Calculated properties

Crystal & Space group & Case & Theory & Remark & Result \\
\hline
amorphous indium gallium oxide with an atomic In:Ga ratio of 1:1 & - & In atom (with a share of the trapped electrons; neighbours O at 2.09, 2.14 and 2.15 Å; nearest metal Ga at 2.60 Å; 1.66 Å from the defect) at an O vacancy with one H 2.1 Å away (charge -1; as H on metal; the missing O was bonded to 3 Ga; the metals nearest to the vacant site are Ga at 1.7 Å, In at 1.7 Å, Ga at 2.7 Å, Ga at 3.3 Å and Ga at 3.4 Å) & LAK ΔSCF on r2SCAN geometries & not checked against measurements; a learned potential made the glass; metals trap two of the electrons, and in HSE06 such forms are almost never as stable as charge +1; includes a lasting rearrangement of the glass; without the cell's charged background, about 0.2 eV higher per unit of positive charge & core-level In 3d binding-energy shift (relative to its element's mean in the defect-free film) 0.19 eV \\
amorphous In-Ga-Zn oxide (In:Ga:Zn = 5:1:3) & - & metal atom (of those within 4 Å) whose 1s level changes most at an O vacancy (charge +2) & HSE06 ΔSCF on r2SCAN geometries & not checked against measurements; a learned potential made the glass; without the cell's charged background, about 0.2 eV higher per unit of positive charge; some sites aren't minima in HSE06; some sites include a lasting rearrangement of the glass & core-level In 3d binding-energy shift (relative to its element's mean in the defect-free film, mean over 13 sites where that is In) 0.39 eV; core-level In 3d binding-energy shift (relative to its element's mean in the defect-free film, lowest of 13 sites where that is In) -0.05 eV; core-level In 3d binding-energy shift (relative to its element's mean in the defect-free film, highest of 13 sites where that is In) 1.15 eV \\
a-In2O3 & - & In atom (neighbours O at 2.07, 2.08, 2.12, 2.17 and 2.21 Å; nearest metal In at 3.12 Å; 2.23 Å from the defect) at an O vacancy (charge +2; the missing O was bonded to 3 In; nearest metals In at 2.0 Å, In at 2.1 Å, In at 2.2 Å, In at 3.4 Å and In at 3.6 Å) & r2SCAN ΔSCF & not checked against measurements; a learned potential made the glass; without the cell's charged background, about 0.2 eV higher per unit of positive charge & core-level In 3d binding-energy shift (relative to its element's mean in the defect-free film) 0.06 eV \\
amorphous indium gallium zinc oxide with an atomic ratio of In:Ga:Zn = 3:1:2 & - & In atom (with a share of the trapped electrons; neighbours O at 2.06, 2.09 and 2.15 Å; nearest metal In at 2.92 Å; 1.46 Å from the defect) at an O vacancy (charge 0; the missing O was bonded to 3 In and 1 Ga; nearest metals In at 1.5 Å, Ga at 1.8 Å, In at 2.3 Å, In at 2.4 Å and Zn at 3.0 Å) & LAK ΔSCF on r2SCAN geometries & not checked against measurements; a learned potential made the glass; it may ionize in a larger cell & core-level In 3d binding-energy shift (relative to its element's mean in the defect-free film) -0.23 eV \\
amorphous In-Zn oxide (In:Zn = 2:1) & - & In atom (neighbours O at 2.01, 2.12, 2.34, 2.46 and 2.57 Å; H at 1.73 Å; nearest metal Zn at 3.09 Å; 1.73 Å from the defect) at interstitial H (charge -1; as H on metal; nearest metals In at 1.7 Å, Zn at 1.8 Å, In at 2.1 Å, In at 3.3 Å and In at 3.4 Å) & r2SCAN ΔSCF & not checked against measurements; a learned potential made the glass; usually not the lowest form at this charge; without the cell's charged background, about 0.2 eV higher per unit of positive charge & core-level In 3d binding-energy shift (relative to its element's mean in the defect-free film) -0.11 eV \\
amorphous In-Ga-Zn oxide (In:Ga:Zn = 2:1:1) & - & In atom (neighbours O at 2.09, 2.12, 2.17 and 2.25 Å; H at 1.79 Å; nearest metal Ga at 2.90 Å; 1.79 Å from the defect) at an O vacancy holding one H (charge -1; as H on metal; the missing O was bonded to 1 In, 2 Ga and 1 Zn; nearest metals Ga at 1.6 Å, Ga at 1.6 Å, Zn at 2.1 Å, In at 2.1 Å and In at 3.7 Å) & r2SCAN ΔSCF & not checked against measurements; a learned potential made the glass; it may ionize in a larger cell; metals trap two of the electrons, and in HSE06 such forms are almost never as stable as charge +1; without the cell's charged background, about 0.2 eV higher per unit of positive charge & core-level In 3d binding-energy shift (relative to its element's mean in the defect-free film) -0.09 eV \\
In-terminated InP(001) capped with Al2O3 & - & In atom (bonded to 1 O at 2.07 Å and 2 P at 2.46 to 2.55 Å; 0.0 Å from the defect's centre; 0.9 Å into the InP from the interface) at an In dangling bond (backed by two P and one O) (charge +1; 0.9 Å into the InP from the interface) in a stack & PBEsol ΔSCF on HSE06 geometries & atoms' shifts narrowly missed their lab check; one small model of the interface; includes a wider rearrangement of the stack & core-level In 3d binding-energy shift (relative to the mean line inside the InP without the defect) 0.82 eV; initial-state part of the In 3d shift (relative to the mean line inside the InP without the defect) 0.66 eV; final-state (screening) part of the In 3d shift (relative to the mean line inside the InP without the defect) 0.16 eV \\
a-SiO2/a-InGaZnO4 stack & - & In atom (bonded to 4 O at 2.02 to 2.19 Å and 1 N at 2.28 Å; bonded to the added N; 0.1 Å into the amorphous InGaZnO4 from the interface) at an O vacancy with added N (charge +1; 0.3 Å into the amorphous InGaZnO4 from the interface) in a stack & PBEsol ΔSCF on HSE06 geometries & atoms' shifts narrowly missed their lab check; one small model of the interface; includes a wider rearrangement of the stack & core-level In 3d binding-energy shift (relative to the mean line inside the amorphous InGaZnO4 without the defect) 0.40 eV; initial-state part of the In 3d shift (relative to the mean line inside the amorphous InGaZnO4 without the defect) 0.29 eV; final-state (screening) part of the In 3d shift (relative to the mean line inside the amorphous InGaZnO4 without the defect) 0.11 eV \\
amorphous indium gallium oxide with an atomic In:Ga ratio of 2:1 & - & In atom (with a share of the trapped electrons; neighbours O at 2.12, 2.20 and 2.26 Å; nearest metal Ga at 2.88 Å; 1.81 Å from the defect) at an O vacancy (charge 0; the missing O was bonded to 2 In and 2 Ga; nearest metals In at 1.8 Å, Ga at 1.8 Å, In at 2.1 Å, Ga at 2.3 Å and Ga at 3.7 Å) & r2SCAN ΔSCF & not checked against measurements; a learned potential made the glass & core-level In 3d binding-energy shift (relative to its element's mean in the defect-free film) -0.62 eV \\
zinc-blende InP & F-43m & Be on In's site next to O on P's site, charge 0, atom: In with 1 O at 2.18 Å and 3 P at 2.56 to 2.58 Å, 2.2 Å from the defect & r2SCAN ΔSCF & such values missed their lab check, which had only other elements; one k-point can split like atoms by about 0.3 eV & core-level In 3d binding-energy shift (relative to the perfect crystal) 0.24 eV; initial-state part of the In 3d shift (relative to the perfect crystal) 0.09 eV; final-state (screening) part of the In 3d shift (relative to the perfect crystal) 0.15 eV \\
amorphous indium gallium zinc oxide with an atomic ratio of In:Ga:Zn = 2:1:3 & - & In atom (with a share of the trapped electrons; neighbours O at 2.18, 2.20, 2.27 and 2.34 Å; nearest metal Zn at 2.80 Å; 4.44 Å from the defect) at interstitial H (charge -1; as a hydroxyl; nearest metals Zn at 2.3 Å, Zn at 2.3 Å, Zn at 2.5 Å, Zn at 2.6 Å and Zn at 2.8 Å) & LAK ΔSCF on r2SCAN geometries & not checked against measurements; a learned potential made the glass; metals trap two of the electrons, and in HSE06 such forms are almost never as stable as charge +1; includes a lasting rearrangement of the glass; without the cell's charged background, about 0.2 eV higher per unit of positive charge & core-level In 3d binding-energy shift (relative to its element's mean in the defect-free film) -0.10 eV \\
a-HfO2/a-InGaZnO4 stack & - & In atom (bonded to 5 O at 2.03 to 2.15 Å; 2.8 Å from the defect's centre; 4.7 Å into the amorphous InGaZnO4 from the interface) at interstitial H (charge +1; 5.8 Å into the amorphous InGaZnO4 from the interface) in a stack & PBEsol ΔSCF on HSE06 geometries & atoms' shifts narrowly missed their lab check; one small model of the interface & core-level In 3d binding-energy shift (relative to the mean line inside the amorphous InGaZnO4 without the defect) 0.52 eV; initial-state part of the In 3d shift (relative to the mean line inside the amorphous InGaZnO4 without the defect) 0.47 eV; final-state (screening) part of the In 3d shift (relative to the mean line inside the amorphous InGaZnO4 without the defect) 0.05 eV \\
amorphous indium gallium zinc oxide with an atomic ratio of In:Ga:Zn = 3:1:1 & - & In atom (neighbours O at 2.06, 2.13, 2.13, 2.14 and 2.19 Å; nearest metal In at 3.13 Å; 2.26 Å from the defect) at an O vacancy (charge +2; the missing O was bonded to 2 In and 1 Ga; nearest metals Ga at 2.1 Å, In at 2.2 Å, In at 2.3 Å, In at 3.2 Å and Zn at 3.3 Å) & r2SCAN ΔSCF & not checked against measurements; a learned potential made the glass; includes a lasting rearrangement of the glass; without the cell's charged background, about 0.2 eV higher per unit of positive charge & core-level In 3d binding-energy shift (relative to its element's mean in the defect-free film) 0.12 eV \\
beta-Ga2O3 & C2/m & In on Ga's site next to interstitial O, charge -2, on the O site with 3 Ga at 1.84 to 1.94 Å and the Ga site with 6 O at 1.94 to 2.07 Å, atom: In with 7 O at 2.12 to 2.28 Å, part of the defect & PBEsol ΔSCF on r2SCAN geometries & such values missed their lab check, which had only other elements & core-level In 3d binding-energy shift (relative to In on Ga's site at charge 0) -0.87 eV \\
amorphous indium gallium zinc oxide with an atomic ratio of In:Ga:Zn = 1:2:1 & - & In atom (with a share of the trapped electrons; neighbours O at 2.12 and 2.40 Å; nearest metal Zn at 3.06 Å; 2.96 Å from the defect) at interstitial H (charge -1; as a hydroxyl; nearest metals Ga at 2.4 Å, Zn at 2.6 Å, In at 3.0 Å, Ga at 3.1 Å and Ga at 3.5 Å) & r2SCAN ΔSCF & not checked against measurements; a learned potential made the glass; it may ionize in a larger cell; metals trap two of the electrons, and in HSE06 such forms are almost never as stable as charge +1; without the cell's charged background, about 0.2 eV higher per unit of positive charge & core-level In 3d binding-energy shift (relative to its element's mean in the defect-free film) -0.70 eV \\
amorphous indium gallium oxide with an atomic In:Ga ratio of 3:1 & - & In atom (with a share of the trapped electrons; neighbours O at 2.10, 2.25, 2.26 and 2.44 Å; nearest metal In at 3.04 Å; 1.68 Å from the defect) at an O vacancy (charge 0; the missing O was bonded to 4 In; nearest metals In at 1.7 Å, In at 2.3 Å, In at 2.6 Å, In at 2.7 Å and Ga at 2.9 Å) & HSE06 ΔSCF on r2SCAN geometries & not checked against measurements; a learned potential made the glass; it may ionize in a larger cell & core-level In 3d binding-energy shift (relative to its element's mean in the defect-free film) -0.69 eV \\
amorphous indium gallium zinc oxide with an atomic ratio of In:Ga:Zn = 10:1:1 & - & In atom (neighbours O at 2.08, 2.14, 2.24 and 2.28 Å; H at 1.87 Å; nearest metal In at 3.12 Å; 1.87 Å from the defect) at an O vacancy holding one H (charge +1; as H on metal; the missing O was bonded to 3 In and 1 Zn; nearest metals In at 2.2 Å, In at 2.3 Å, Zn at 2.7 Å, In at 2.7 Å and Zn at 3.6 Å) & LAK ΔSCF on r2SCAN geometries & not checked against measurements; a learned potential made the glass; without the cell's charged background, about 0.2 eV higher per unit of positive charge & core-level In 3d binding-energy shift (relative to its element's mean in the defect-free film) 0.58 eV \\
amorphous indium gallium zinc oxide with an atomic ratio of In:Ga:Zn = 5:1:6 & - & In atom (with a share of the trapped electrons; neighbours O at 2.18, 2.18, 2.20, 2.20 and 2.47 Å; nearest metal In at 2.89 Å; 1.91 Å from the defect) at an O vacancy (charge 0; the missing O was bonded to 2 In and 2 Zn; nearest metals In at 1.6 Å, In at 1.9 Å, Zn at 2.3 Å, Zn at 2.7 Å and Zn at 2.9 Å) & r2SCAN ΔSCF & not checked against measurements; a learned potential made the glass & core-level In 3d binding-energy shift (relative to its element's mean in the defect-free film) -0.11 eV \\
amorphous indium zinc oxide with an atomic In:Zn ratio of 5:1 & - & In atom (with a share of the trapped electrons; neighbours O at 2.09, 2.17, 2.17 and 2.17 Å; nearest metal In at 2.87 Å; 2.67 Å from the defect) at interstitial H (charge -1; as a hydroxyl; nearest metals Zn at 2.5 Å, Zn at 2.6 Å, In at 2.7 Å, In at 2.7 Å and In at 2.8 Å) & HSE06 ΔSCF on r2SCAN geometries & not checked against measurements; a learned potential made the glass; it may ionize in a larger cell; metals trap two of the electrons, and in HSE06 such forms are almost never as stable as charge +1; without the cell's charged background, about 0.2 eV higher per unit of positive charge & core-level In 3d binding-energy shift (relative to its element's mean in the defect-free film) -0.45 eV \\
amorphous InGaZnO4 of low density (5.24 g/cm³) & - & In atom (with a share of the trapped electrons; neighbours O at 2.16, 2.29, 2.30 and 2.50 Å; nearest metal In at 2.84 Å; 1.77 Å from the defect) at an O vacancy holding one H (charge -1; as H on metal; the missing O was bonded to 2 In and 1 Zn; nearest metals In at 1.5 Å, In at 1.8 Å, Zn at 2.1 Å, Ga at 3.3 Å and Zn at 3.5 Å) & LAK ΔSCF on r2SCAN geometries & not checked against measurements; a learned potential made the glass; it may ionize in a larger cell; metals trap two of the electrons, and in HSE06 such forms are almost never as stable as charge +1; without the cell's charged background, about 0.2 eV higher per unit of positive charge & core-level In 3d binding-energy shift (relative to its element's mean in the defect-free film) -0.20 eV \\
amorphous indium gallium zinc oxide with an atomic ratio of In:Ga:Zn = 1:3:6 & - & In atom (neighbours O at 2.10, 2.20, 2.25 and 2.27 Å; H at 1.78 Å; nearest metal Zn at 2.95 Å; 1.78 Å from the defect) at an O vacancy holding one H (charge -1; as H on metal; the missing O was bonded to 1 In, 1 Ga and 2 Zn; nearest metals Zn at 1.5 Å, Ga at 1.7 Å, Zn at 2.0 Å, In at 2.6 Å and Ga at 3.5 Å) & LAK ΔSCF on r2SCAN geometries & not checked against measurements; a learned potential made the glass; metals trap two of the electrons, and in HSE06 such forms are almost never as stable as charge +1; without the cell's charged background, about 0.2 eV higher per unit of positive charge & core-level In 3d binding-energy shift (relative to its element's mean in the defect-free film) -0.17 eV \\
amorphous indium zinc oxide with an atomic In:Zn ratio of 1:5 & - & In atom (with a share of the trapped electrons; neighbours O at 2.16, 2.17 and 2.21 Å; nearest metal Zn at 2.77 Å; 1.7 Å from the defect) at an O vacancy (charge 0; the missing O was bonded to 2 In and 2 Zn; nearest metals In at 1.7 Å, Zn at 1.9 Å, Zn at 2.1 Å, In at 2.9 Å and Zn at 3.2 Å) & r2SCAN ΔSCF & not checked against measurements; a learned potential made the glass; it may ionize in a larger cell & core-level In 3d binding-energy shift (relative to its element's mean in the defect-free film) -0.34 eV \\
sphalerite-type cadmium telluride & - & Ag_Cd-In_Cd associate, charge 0, atom: In with 4 Te at 2.80 to 2.84 Å, part of the defect & PBEsol ΔSCF on r2SCAN geometries & such values missed their lab check, which had only other elements & core-level In 3d binding-energy shift (relative to In on Cd's site at charge +1) -0.29 eV \\
amorphous indium gallium oxide with an atomic In:Ga ratio of 1:2 & - & In atom (neighbours O at 2.07, 2.07, 2.20, 2.28, 2.28 and 2.53 Å; nearest metal In at 3.02 Å), defect-free quenched configuration #8 & r2SCAN ΔSCF & not checked against measurements; a learned potential made the glass & core-level In 3d binding-energy shift (relative to its element's mean in the defect-free film) 0.47 eV \\